Computed values

O6 Pb2 Ti1 Zr1 (R3m, no. 160), manganese interstitial / DD-RSH-CAM (remark: a lower state may be missing; less sure for a partly filled d or f shell; this method missed its lab check) / transition level above valence band (+3/+2): 2.41 eV / transition level below conduction band (+3/+2): 2.00 eV / transition level above valence band (+2/+1): 3.14 eV / transition level below conduction band (+2/+1): 1.28 eV
clean Cu(111) surface after addition of 6.1 H/nm², recoil ejection of Cu from the surface, outward normal kick of 5.279 eV, Cu site with 9 Cu-Cu and 2 Cu-H bonds to the surface, 0.94 Å down from the uppermost atom, 0.66 nm² surface cell at 0 K, one trajectory / r²SCAN molecular dynamics / angle of its flight from the normal (as the CuH comes clear): 16 degrees / kinetic energy of its lateral motion (as the CuH comes clear): 0.02 eV / kinetic energy of its rotation and vibration (as the CuH comes clear): 0.25 eV / kinetic energy of the slab (as the CuH comes clear): 0.25 eV / largest displacement in the slab (as the CuH comes clear): 0.20 Å
ordered Hf$_{0.5}$Zr$_{0.5}$O$_2$ (Pc, no. 7), substitutional rhodium impurity at the hafnium site, net magnetization 0 μB (q = -1), 1 μB (q = -2) / r²SCAN (remark: the host also self-traps holes; such values missed their lab check) / emission width at 0 K (hole capture at charge -2): 0.51 eV
bare Au(111) substrate, ordered monolayer of the alcohol C8H18O (R-OH → RO* + ½ H2, R = octyl), grafting density 4.58 molecules/nm², 1 per simulation cell / rev-vdW-DF2 (remark: not checked against measurements; without the herringbone reconstruction) / reaction energy per molecule (from the uncoated surface and the gas, negative if favourable): 0.23 eV / reaction energy per area (from the uncoated surface and the gas, negative if favourable): 1.0 eV/nm² / work function of the uncoated surface: 5.44 eV
HF* dissociation to F* + H* on F-precovered (8.9 nm⁻²) Si-terminated Mo$_3$Si(110), 1.35 nm² surface supercell / rev-vdW-DF2 (remark: this method missed its lab check on clean surfaces' barriers; the surface itself rearranges; it binds differently on the clean surface) / energy of the transition state less that on the clean surface, both relative to the gas: -0.05 eV
the reaction SiHN(CH3)2* → SiN(CH3)2* + H* on Si/Ti-terminated Ti5Si3(0001) / harmonic transition-state theory on rev-vdW-DF2 (remark: this method missed its lab check on barriers; the program warned about an electronic state; the barrier may be too low, as DFT didn't follow the whole path) / log10 of the forward rate constant in s⁻¹ (200 °C): 6.5 / log10 of the forward rate constant in s⁻¹ (300 °C): 7.8 / log10 of the forward rate constant in s⁻¹ (400 °C): 8.6 / log10 of the backward rate constant in s⁻¹ (300 °C, per site at unit coverages): 1.7
AlP (F-43m) at a substitutional Te doping level of 7.6×10²⁰ cm⁻³ (P-site dopant fraction x = 3.12%), neutral dopants in a periodic supercell, undoped r2SCAN lattice parameters, without SOC / r²SCAN (remark: not checked against measurements; the Fermi level is uncertain) / Fermi level above the conduction band edge: 0.324 eV
amorphous InGaZnO_x (In/Ga/Zn molar ratio 1/4/1), O atom (bonded to 3 Ga; 3.24 Å from the defect) at an O vacancy (charge 0; the missing O was bonded to 1 In, 1 Ga and 1 Zn; nearest metals Ga at 1.5 Å, In at 1.6 Å, Zn at 2.2 Å, Ga at 3.3 Å and Ga at 3.6 Å) / HSE06 on r²SCAN geometries (remark: such values missed their lab check; a learned potential made the glass) / quadrupole coupling C_Q of ¹⁷O: 5.72 MHz